Calculated properties

[PBEsol] L12 Pt3Ni, substitutional Ru impurity at the Ni site (Ru_{Ni}), site fraction 1/8 (remark: doubtful): total spin moment m_s of the cell = 8.231 μ_B
[optB88-vdW] VTa4C5 in No. 166, substitutional P impurity at the C site (P_{C}) (site 1 of 3), P doping level: 6.67%: density of states N(E) averaged over approximately E_F ± 0.4 eV = 0.409 states/eV per atom
[vdW-DF-C09] Al2LuLaO6 in No. 146 (remark: doubtful): hole eff. mass (directional harmonic avg.) = 0.943 m_e
[PBEsol] CrHf2CN2 in P3m1, (11-20) surface, 9.5 Å film: mean nearest-neighbour distance = 2.059 Å, vertical distance between the film's topmost and bottommost nuclei = 7.863 Å, shortest interatomic contact = 1.846 Å
[PBEsol] PtCoGeSi in No. 4, (100)-oriented surface, thickness t = 9.5 Å (remark: doubtful: the k-mesh, or the interpolation on it, may be too coarse): density of states N(E) averaged over approximately E_F ± 0.2 eV = 0.523 states/eV per atom
[PBE] Cu2GaAlS4 in I-4, neutral Cu vacancy (site 2 of 2), under +2.25% of biaxial strain in the (001) plane, 32-atom cell, from the pure elements: formation energy = 0.8 eV
[PBE+D3(BJ)] 1T-hafnium disulphide, free-standing 2D crystal, number of layers: 1: mean nearest-neighbour distance = 2.541 Å, separation of the outermost nuclei along the surface normal = 2.908 Å, length of lattice vector a = 3.609 Å
[r2SCAN] SnFe3, (0001) thin film, t ≈ 8 Å, outermost Sn atoms replaced with Ga: net magnetization = 2.0 μB/atom
[r2SCAN] lithium hydrogen sulfide (LiHS) in No. 26: computed maximum bandgap in the neighbourhood of the Fermi energy = 4.013 eV, computed electronic gap between occupied and empty levels = 4.013 eV
[PBE] ZrSiC2 in P3m1: length of lattice vector a = 3.325 Å, unit-cell edge length c = 16.87 Å
[PBEsol] Al2GaSb3 in No. 156, (11-20)-oriented surface, thickness t = 8.7 Å: VBM depth below vacuum = 4.8 eV
[PBEsol] GaInPt in No. 216, substitutional Ni impurity at the Pt site (Ni_{Pt}), site fraction 1/8: length of lattice vector a = 6.126 Å, average of the 8 shortest interatomic distances from the doping site = 2.560 Å, relative variation of the volume per atom = -1.736 %